{"formula": "Heusler SnTiRu₂", "xc": "r2SCAN meta-GGA", "m*_DOS (electrons) [m₀]": 4.5, "effective density of states for electrons at T = 300 K [cm^-3]": 2.4e+20, "splitting between the lowest and second-lowest conduction bands [eV]": 0.00, "mh* [m₀]": 0.19, "hole DOS mass mdh [m₀]": 0.46, "effective density of states in the valence band at 300 K [cm^-3]": 7.9e+18}
{"formula": "Y3Pt3Al8", "sg": "C2/m", "xc": "r2SCAN meta-GGA", "unscreened Drude ħω_p [eV]": 3.20, "minimum Drude plasma frequency over polarization directions [eV]": 2.54, "energy of the lowest plasmon mode [eV]": 15.69, "−ε1/ε2 at 633 nm": 0.14, "solar absorptance at zero transmittance [%]": 41, "daylight transmittance of a 10 nm film [%]": 24}
{"formula": "Ca₄SiP₄", "sg": "#218", "xc": "HSE06 hybrid DFT", "theoretical smallest direct band-gap energy Eg,dir [eV]": 1.93, "theoretical band gap with SOC [eV]": 1.91}
{"formula": "Ba3Pt8Sn", "sg": "R3m", "xc": "r2SCAN meta-GGA", "mean atoms-in-molecules (AIM) charge on Ba [e]": 1.25, "mean atoms-in-molecules (AIM) charge on Pt [e]": -0.56, "mean atoms-in-molecules (AIM) charge on Sn [e]": 0.70}
{"formula": "GdY2Pd3In3", "sg": "Amm2", "xc": "r2SCAN meta-GGA", "electronic DOS at the Fermi energy [per eV per atom]": 0.67}
{"formula": "C₈H₂₁NO₃Se", "sg": "#2", "xc": "r2SCAN meta-GGA", "r²SCAN energy gap without spin-orbit interaction [eV]": 5.05}
{"formula": "N₂H₈TiF₆", "sg": "#164", "xc": "r²SCAN+rVV10 shifted to the HSE06 gap", "zero-frequency electronic refractive index": 1.54, "optical dielectric constant": 2.37, "refractive index at a wavelength of 589 nm": 1.55, "optical birefringence (λ → ∞)": 0.002, "birefringence at a wavelength of 589 nm": 0.002, "reciprocal dispersive power": 59}
{"formula": "Ga₃Pt₂Ca₂Ge", "sg": "#8", "xc": "r2SCAN meta-GGA", "width of the hyperbolic frequency range [eV]": 0.00, "average interband ε₂ between 800 and 2500 nm": 28}
{"formula": "CrCo7", "sg": "P-6m2", "xc": "r2SCAN meta-GGA", "elastic stiffness constant C11 [GPa]": 339, "elastic stiffness constant C12 [GPa]": 166, "elastic stiffness constant C13 [GPa]": 100, "elastic stiffness constant C33 [GPa]": 379, "elastic stiffness constant C44 [GPa]": 101}
{"formula": "Al₁₈Mo₂Mg₃", "sg": "#227", "xc": "r2SCAN meta-GGA", "imaginary part of the dielectric constant due to interband transitions at 0.5 eV": 109, "imaginary part of the dielectric constant due to interband transitions at 0.75 eV": 70, "imaginary part of the dielectric constant due to interband transitions at 1 eV": 52, "imaginary part of the dielectric constant due to interband transitions at 1.25 eV": 58, "imaginary part of the dielectric constant due to interband transitions at 1.5 eV": 51, "imaginary part of the dielectric constant due to interband transitions at 2 eV": 38}
{"formula": "CeAs₂P₃", "sg": "#11", "xc": "r2SCAN meta-GGA", "plasma frequency ωp [eV]": 0.42, "Fermi velocity vF (rms) [×10⁵ m/s]": 1.96, "interconnect figure of merit ρλ [×10⁻¹⁶ Ω m²]": 583, "min. plasma freq. [eV]": 0.28, "max. plasma freq. [eV]": 0.49, "resistivity–mean free path product along the best axis [×10⁻¹⁶ Ω m²]": 457}
{"formula": "Ca2HfTiAs4", "sg": "P2/m", "xc": "r2SCAN meta-GGA", "volume-normalised absorption cross-section of a small spherical particle in water over 400–700 nm [μm²/μm³]": 14, "volume-normalised absorption cross-section of a small spherical particle in water over 700–1350 nm [μm²/μm³]": 5.3}
{"formula": "C₄H₆O₃", "sg": "#14", "xc": "HSE06 hybrid DFT", "theoretical Eg [eV]": 6.28}
{"formula": "LaRuIr2Al4", "sg": "R-3m", "xc": "r2SCAN meta-GGA", "La 5d orbital occupancy per atom": 2.2, "mean energy of the filled lanthanum 5d states measured from the Fermi level [eV]": -1.76, "La 4f orbital occupancy per atom": 0.1, "mean energy of the filled lanthanum 4f states measured from the Fermi level [eV]": -1.47, "Ru 4d orbital occupancy per atom": 7.7, "mean energy of the filled ruthenium 4d states measured from the Fermi level [eV]": -2.45}
{"formula": "Al₃RuY₃", "sg": "#12", "xc": "r2SCAN meta-GGA", "unscreened Drude ħω_p [eV]": 2.73, "minimum Drude plasma frequency over polarization directions [eV]": 1.66, "energy of the lowest plasmon mode [eV]": 14.07, "−ε1/ε2 at 633 nm": 0.10, "solar absorptance at zero transmittance [%]": 42, "daylight transmittance of a 10 nm film [%]": 30}
{"formula": "Tl3Tb2SbSe6", "sg": "C2/m", "xc": "r²SCAN+rVV10 shifted to the HSE06 gap", "zero-frequency electronic refractive index": 3.19, "optical dielectric constant": 10.2, "refractive index at a wavelength of 589 nm": 4.08, "optical birefringence (λ → ∞)": 0.056, "birefringence at a wavelength of 589 nm": 0.370, "photon energy at which the direct absorption coefficient reaches 1 μm⁻¹ [eV]": 1.80}